At the PBE0-D3(BJ)/SMD//B3LYP-D4 level, the aqueous reaction H2O2 + SiH3(GeH3) → H2O + SiH2(OH)(GeH3) (undissociated molecules at 1 mol/L in pure water, no explicit solvent) (remark: checked against only a few measurements) shows a Δ_rG(25 °C) of -400.9 kJ/mol.
At the ωB97M-V/C-PCM//B3LYP-D4 level, the aqueous reaction HOOCCOOH + Zn(OH)(OSn(OH)3)(H2O)2 → Zn(OH)(OC(O)(C(O)(OH)))(H2O)2 + Sn(OH)4 (undissociated molecules at 1 mol/L in pure water, no explicit solvent) (remark: checked against only a few measurements) shows a Δ_rG(25 °C) of -48.1 kJ/mol.
According to ωB97M-V/SMD//B3LYP-D4, the aqueous reaction CH3C(O)OOH + Si(SiH3)4 → CH3COOH + Si(SiH3)3(OSiH3) (undissociated molecules at 1 mol/L in pure water, no explicit solvent) (remark: checked against only a few measurements) has a Δ_rG(25 °C) of -468.3 kJ/mol and a reaction electronic energy of -472.7 kJ/mol.
At the r2SCAN-D4/SMD//B3LYP-D4 level, the aqueous reaction with reactants HF and GeH4 and products GeH3F and H2 (solutes in molecular (undissociated) form, 1 M in pure water, implicit solvation only) (remark: checked against only a few measurements; the continuum hydrates HF too weakly) shows a Δ_rG(25 °C) of -33.8 kJ/mol.
According to r2SCAN-D4/SMD//B3LYP-D4, the aqueous reaction H3PO4 + H9N3O2Si3 (SMILES O[Si]1(O)N[SiH2]N[SiH2]N1) → Si(OH)2(OP(O)(OH)2)(NHSiH2NHSiH2NH2) (undissociated molecules at 1 mol/L in pure water, no explicit solvent) (remark: checked against only a few measurements) has a Δ_rG(25 °C) of -65.1 kJ/mol.
At the PBE0-D3(BJ)/SMD//B3LYP-D4 level, the aqueous reaction H2O + In(OH)2(OIn(OH)2(H2O))(H2O) → In(OH)3(H2O) + In(OH)3(H2O) (solutes in molecular (undissociated) form, 1 M in pure water, implicit solvation only) (remark: checked against only a few measurements) shows a Δ_rG(25 °C) of 34.8 kJ/mol.
According to LC-ωPBE-D3(BJ)/SMD//B3LYP-D4, the aqueous reaction with reactants H2O2 and SiF(OH)2(OSiH3) and products SiF(OH)2(OOH) and SiH3(OH) (solutes in molecular (undissociated) form, 1 M in pure water, implicit solvation only) (remark: checked against only a few measurements) has a Δ_rG(25 °C) of 38.3 kJ/mol.
At the ωB97M-V/C-PCM//B3LYP-D4 level, the aqueous reaction H2O2 + H12Si6 (SMILES [SiH2]1[SiH2][SiH2][SiH2][SiH2][SiH2]1) → H2O + H12OSi6 (SMILES O1[SiH2][SiH2][SiH2][SiH2][SiH2][SiH2]1) (solutes in molecular (undissociated) form, 1 M in pure water, implicit solvation only) (remark: checked against only a few measurements) shows a Δ_rG(25 °C) of -479.1 kJ/mol.
According to PBE0-D3(BJ)/SMD//B3LYP-D4, the aqueous reaction with reactants H2O and GeH(OH)(GeH3)2 and products GeH4 and GeH(OH)2(GeH3) (solutes in molecular (undissociated) form, 1 M in pure water, implicit solvation only) (remark: checked against only a few measurements) has a Δ_rG(25 °C) of -6.4 kJ/mol.
According to r2SCAN-D4/SMD//B3LYP-D4, the aqueous reaction H2O + Sc(OH)2(OSc(OH)2(H2O))(H2O) → Sc(OH)3(H2O) + Sc(OH)3(H2O) (undissociated molecules at 1 mol/L in pure water, no explicit solvent) (remark: checked against only a few measurements) has a Δ_rG(25 °C) of 39.0 kJ/mol.
At the LC-ωPBE-D3(BJ)/SMD//B3LYP-D4 level, the aqueous reaction H2SO4 + In(OH)2(OIn(OH)2(H2O))(H2O) → S(O)2(OH)(OIn(OH)2(H2O)) + In(OH)3(H2O) (solutes in molecular (undissociated) form, 1 M in pure water, implicit solvation only) (remark: checked against only a few measurements) shows a Δ_rG(25 °C) of -56.5 kJ/mol.
At the PBE0-D3(BJ)/SMD//B3LYP-D4 level, the aqueous reaction CH3C(O)OOH + SiF2(OH)(SiH3) → CH3COOH + SiF2(OH)(OSiH3) (undissociated molecules at 1 mol/L in pure water, no explicit solvent) (remark: checked against only a few measurements) shows a Δ_rG(25 °C) of -515.2 kJ/mol.
At the ωB97M-V/SMD//B3LYP-D4 level, the aqueous reaction NH2OH + SiH(SiH3)3 → SiH(ONH2)(SiH3)2 + SiH4 (undissociated molecules at 1 mol/L in pure water, no explicit solvent) (remark: checked against only a few measurements) shows a Δ_rG(25 °C) of -53.5 kJ/mol and a reaction electronic energy of -47.6 kJ/mol.
At the PBE0-D3(BJ)/SMD//B3LYP-D4 level, the aqueous reaction HCl + Y(OH)2(OSi(OH)3)(H2O) → Si(OH)4 + YCl(OH)2(H2O) (undissociated molecules at 1 mol/L in pure water, no explicit solvent) (remark: checked against only a few measurements) shows a Δ_rG(25 °C) of -61.1 kJ/mol.
At the ωB97M-V/SMD//B3LYP-D4 level, the aqueous reaction H2SO4 + Al(OH)2(OAl(OH)2(H2O))(H2O) → S(O)2(OH)(OAl(OH)2(H2O)) + Al(OH)3(H2O) (solutes in molecular (undissociated) form, 1 M in pure water, implicit solvation only) (remark: checked against only a few measurements) shows a Δ_rG(25 °C) of -18.9 kJ/mol and a reaction electronic energy of -14.0 kJ/mol.
At the DLPNO-CCSD(T)/CBS//B3LYP-D4 plus ωB97M-V/SMD solvation level, the aqueous reaction with reactants HF and Si(GeH3)(OSiH3)3 and products SiF(OSiH3)3 and GeH4 (solutes in molecular (undissociated) form, 1 M in pure water, implicit solvation only) (remark: checked against only a few measurements; the continuum hydrates HF too weakly) shows a Δ_rG(25 °C) of -141.5 kJ/mol.
According to ωB97M-V/C-PCM//B3LYP-D4, the conversion of Y(OH)2(OYF(OH)(H2O))(H2O) into YF(OH)2(H2O) and Y(OH)3(H2O) by reaction with H2O in water (solutes in molecular (undissociated) form, 1 M in pure water, implicit solvation only) (remark: checked against only a few measurements) has a Δ_rG(25 °C) of 49.2 kJ/mol.
At the LC-ωPBE-D3(BJ)/SMD//B3LYP-D4 level, the reaction of Si(NH2)3(N(CH3)2) with H2O in water to form CH3(NHCH3) and Si(OH)(NH2)3 (solutes in molecular (undissociated) form, 1 M in pure water, implicit solvation only) (remark: checked against only a few measurements) shows a Δ_rG(25 °C) of -64.7 kJ/mol.
According to PBE0-D3(BJ)/SMD//B3LYP-D4, the aqueous reaction with reactants H2O and Ge(OH)(GeH3)(SiH3)2 and products Ge(OH)2(GeH3)(SiH3) and SiH4 (solutes in molecular (undissociated) form, 1 M in pure water, implicit solvation only) (remark: checked against only a few measurements) has a Δ_rG(25 °C) of -11.4 kJ/mol.
According to PBE0-D3(BJ)/SMD//B3LYP-D4, the aqueous reaction CH3C(O)OOH + Si(GeH3)4 → CH3COOH + Si(GeH3)3(OGeH3) (undissociated molecules at 1 mol/L in pure water, no explicit solvent) (remark: checked against only a few measurements) has a Δ_rG(25 °C) of -378.5 kJ/mol.
According to ωB97M-V/SMD//B3LYP-D4, the aqueous reaction with reactants Si(OH)(CH3)(OSiH3)2 and HF and products CH4 and SiF(OH)(OSiH3)2 (solutes in molecular (undissociated) form, 1 M in pure water, implicit solvation only) (remark: checked against only a few measurements; the continuum hydrates HF too weakly) has a Δ_rG(25 °C) of -127.1 kJ/mol and a reaction electronic energy of -126.7 kJ/mol.
At the ωB97M-V/C-PCM//B3LYP-D4 level, the aqueous reaction that forms 2 mol of Sn(OH)3(CH3) from 1 mol each of H2O and Sn(OH)2(CH3)(OSn(OH)2(CH3)) (solutes in molecular (undissociated) form, 1 M in pure water, implicit solvation only) (remark: checked against only a few measurements) shows a Δ_rG(25 °C) of -7.2 kJ/mol.
According to PBE0-D3(BJ)/SMD//B3LYP-D4, the aqueous reaction H2O2 + SiH2(OH)(SiH2SiH3) → H2O + SiH2(OH)(OSiH2SiH3) (undissociated molecules at 1 mol/L in pure water, no explicit solvent) (remark: checked against only a few measurements) has a Δ_rG(25 °C) of -496.2 kJ/mol.
According to ωB97M-V/SMD//B3LYP-D4, the aqueous reaction CH3C(O)OOH + GeF(GeH3)3 → CH3COOH + GeF(GeH3)2(OGeH3) (undissociated molecules at 1 mol/L in pure water, no explicit solvent) (remark: checked against only a few measurements) has a Δ_rG(25 °C) of -369.7 kJ/mol and a reaction electronic energy of -372.9 kJ/mol.
According to r2SCAN-D4/SMD//B3LYP-D4, the aqueous reaction with reactants HBr and In(OH)2(PH2)(H2O) and products PH3 and InBr(OH)2(H2O) (solutes in molecular (undissociated) form, 1 M in pure water, implicit solvation only) (remark: checked against only a few measurements) has a Δ_rG(25 °C) of -78.4 kJ/mol.
At the ωB97M-V/C-PCM//B3LYP-D4 level, the aqueous reaction H3PO4 + Sc(OH)2(OScF(OH)(H2O))(H2O) → ScF(OH)(OP(O)(OH)2)(H2O) + Sc(OH)3(H2O) (solutes in molecular (undissociated) form, 1 M in pure water, implicit solvation only) (remark: checked against only a few measurements) shows a Δ_rG(25 °C) of 3.3 kJ/mol.
At the ωB97M-V/SMD//B3LYP-D4 level, the aqueous reaction with reactants Si(CH3)(NH2)2(NHSiH3) and H2O and products Si(OH)(CH3)(NH2)2 and SiH3(NH2) (solutes in molecular (undissociated) form, 1 M in pure water, implicit solvation only) (remark: checked against only a few measurements) shows a Δ_rG(25 °C) of -41.6 kJ/mol and a reaction electronic energy of -27.0 kJ/mol.
At the ωB97M-V/C-PCM//B3LYP-D4 level, the aqueous reaction with reactants HF and GaCl2(SbH2)(H2O) and products GaFCl2(H2O) and SbH3 (solutes in molecular (undissociated) form, 1 M in pure water, implicit solvation only) (remark: checked against only a few measurements) shows a Δ_rG(25 °C) of -23.0 kJ/mol.
At the PBE0-D3(BJ)/SMD//B3LYP-D4 level, the aqueous reaction H8F2O5Si5 (SMILES F[Si]1(F)O[SiH2]O[SiH2]O[SiH2]O[SiH2]O1) + H3PO4 → SiF2(OP(O)(OH)2)(OSiH2OSiH2OSiH2OSiH2OH) (solutes in molecular (undissociated) form, 1 M in pure water, implicit solvation only) (remark: checked against only a few measurements) shows a Δ_rG(25 °C) of 33.3 kJ/mol.
According to PBE0-D3(BJ)/SMD//B3LYP-D4, the aqueous reaction with reactants S(O)2(OH)(OOH) and Si(OH)(SiH3)3 and products H2SO4 and Si(OH)(SiH3)2(OSiH3) (solutes in molecular (undissociated) form, 1 M in pure water, implicit solvation only) (remark: checked against only a few measurements) has a Δ_rG(25 °C) of -511.4 kJ/mol.
At the PBE0-D3(BJ)/SMD//B3LYP-D4 level, the aqueous conversion of SiF3(NH2) and H3PO4 into NH3 and SiF3(OP(O)(OH)2) (solutes in molecular (undissociated) form, 1 M in pure water, implicit solvation only) (remark: checked against only a few measurements) shows a Δ_rG(25 °C) of -5.2 kJ/mol.
At the DLPNO-CCSD(T)/CBS//B3LYP-D4 plus ωB97M-V/SMD solvation level, the aqueous reaction with reactants HF and SiHF2(SiH3) and products SiF3(SiH3) and H2 (solutes in molecular (undissociated) form, 1 M in pure water, implicit solvation only) (remark: checked against only a few measurements; the continuum hydrates HF too weakly) shows a Δ_rG(25 °C) of -121.9 kJ/mol.